[PBE0] Cd5Zn3S3Se5 (space group P3m1, no. 156), Te_{S} center (site 1 of 3), substituted fraction x = 1/9: calculated maximum bandgap in the neighbourhood of the Fermi energy = 2.248 eV, calculated highest occupied to lowest unoccupied eigenvalue gap = 2.248 eV
[M06-SX] Pb2SnSeTe2 (space group P1, no. 1), V_{Se}^0 center (next to 3 Pb and 3 Sn), supercell size: 24 atoms: calculated maximum bandgap in the neighbourhood of the Fermi energy = 0.259 eV, calculated highest occupied to lowest unoccupied eigenvalue gap = 0.259 eV
[evGW@r2SCAN] cesium diiodobromide (space group Pnma, no. 62), V_{Br}^0 center, supercell size: 32 atoms: calculated maximum bandgap in the neighbourhood of the Fermi energy = 3.275 eV, calculated highest occupied to lowest unoccupied eigenvalue gap = 3.275 eV
[HSE06] Ga4Al3P4As3 (space group R3m, no. 160), V_{Al}^0 center (site 1 of 3), supercell size: 42 atoms: calculated maximum bandgap in the neighbourhood of the Fermi energy = 1.447 eV, calculated highest occupied to lowest unoccupied eigenvalue gap = 0.000 eV
[HSE06] HgZn2Te3 (space group Pm, no. 6), Te_{i}^0 center, supercell size: 24 atoms: calculated maximum bandgap in the neighbourhood of the Fermi energy = 1.128 eV, calculated highest occupied to lowest unoccupied eigenvalue gap = 1.128 eV
[r2SCAN] Ga3Al4N7 (space group R-3m, no. 166), In_{Ga} center (site 1 of 2), 11.1% In-doped: calculated maximum bandgap in the neighbourhood of the Fermi energy = 3.149 eV, calculated highest occupied to lowest unoccupied eigenvalue gap = 3.149 eV
[HSE06] Cd4Zn4S3Se5 (space group P3m1, no. 156), Mg_{Zn} center (site 2 of 4), substituted fraction x = 1/12: calculated maximum bandgap in the neighbourhood of the Fermi energy = 1.823 eV, calculated highest occupied to lowest unoccupied eigenvalue gap = 1.823 eV
[HSE06] Sn4Ge2S3Te3 (space group Pm): calculated maximum bandgap in the neighbourhood of the Fermi energy = 0.448 eV, calculated highest occupied to lowest unoccupied eigenvalue gap = 0.448 eV
[HSEsol] Cd8S5SeTe2 (space group Pmm2, no. 25), Se_{Te}^0 center, supercell size: 32 atoms: calculated maximum bandgap in the neighbourhood of the Fermi energy = 1.198 eV, calculated highest occupied to lowest unoccupied eigenvalue gap = 1.198 eV
[DD-PBE0] Mg3Cd2Zn3S8 (space group Pm), neutral Mg-on-Cd antisite (site 2 of 2), 32-atom cell: calculated maximum bandgap in the neighbourhood of the Fermi energy = 3.596 eV, calculated highest occupied to lowest unoccupied eigenvalue gap = 3.596 eV
[DD-RSH-CAM] Zn6Se5Te (space group Cm, no. 8): calculated maximum bandgap in the neighbourhood of the Fermi energy = 2.534 eV, calculated highest occupied to lowest unoccupied eigenvalue gap = 2.534 eV
[LAK] Al4P2AsSb (space group I-4), neutral As-on-Sb antisite, 40-atom cell: calculated maximum bandgap in the neighbourhood of the Fermi energy = 1.938 eV, calculated highest occupied to lowest unoccupied eigenvalue gap = 1.938 eV
[LDA] 4H-germanium carbide (space group P63mc, no. 186), Cu_{i}^0 center, supercell size: 32 atoms: calculated maximum bandgap in the neighbourhood of the Fermi energy = 2.105 eV, calculated highest occupied to lowest unoccupied eigenvalue gap = 0.000 eV
[HSE06] Pb6SnS7 (space group R-3, no. 148): calculated maximum bandgap in the neighbourhood of the Fermi energy = 0.661 eV, calculated highest occupied to lowest unoccupied eigenvalue gap = 0.661 eV
[DD-RSH-CAM] Ag4TeO4S (space group P213): calculated maximum bandgap in the neighbourhood of the Fermi energy = 2.375 eV, calculated highest occupied to lowest unoccupied eigenvalue gap = 2.375 eV
[HSE06] Si6C5Ge (space group C222, no. 21): calculated maximum bandgap in the neighbourhood of the Fermi energy = 0.899 eV, calculated highest occupied to lowest unoccupied eigenvalue gap = 0.899 eV